DFT results

non-crystalline In-Ga oxide of metal composition In:Ga = 1:5, O atom (bonded to 3 Ga; 3.32 Å from the defect) at interstitial H (charge -1; as a hydroxyl; nearest metals Ga at 2.4 Å, Ga at 2.5 Å, Ga at 2.5 Å, Ga at 2.7 Å and Ga at 2.8 Å) / DFT (r2SCAN) (remark: not checked against measurements; a learned potential made the glass; metals trap two of the electrons, and in HSE06 such forms are almost never as stable as charge +1; without the cell's charged background, about 0.2 eV higher per unit of positive charge; with the core hole its sign may differ) / O 1s binding energy shift without final-state effects, relative to the O average in the defect-free film -0.19 eV / initial-state oxygen 1s core-electron binding energy minus that of the same atom without the defect -0.06 eV
non-crystalline In–Ga–Zn oxide with [In]:[Ga]:[Zn] = 3:2:1, O atom (bonded to 2 In, 1 Ga and 1 Zn; 3.93 Å from the defect) at an O vacancy holding one H (charge +1; as H on metal; the missing O was bonded to 1 In, 1 Ga and 2 Zn; nearest metals In at 2.0 Å, Zn at 2.1 Å, Zn at 2.3 Å, Ga at 2.5 Å and In at 3.6 Å) / DFT (r2SCAN) (remark: not checked against measurements; a learned potential made the glass; includes a lasting rearrangement of the glass; without the cell's charged background, about 0.2 eV higher per unit of positive charge; with the core hole its sign may differ) / O 1s binding energy shift without final-state effects, relative to the O average in the defect-free film 0.57 eV / initial-state oxygen 1s core-electron binding energy minus that of the same atom without the defect 0.03 eV